Formula	Space group	Method	Crystal density [g cm⁻³]	Energy above the convex hull of competing phases [meV/atom]	Cohesive energy (E<sub>coh</sub>) [eV/atom]	DOS at the Fermi level [per eV per atom]
KIrGe	P4/nmm	r2SCAN meta-GGA	6.99	-80	4.33	0.14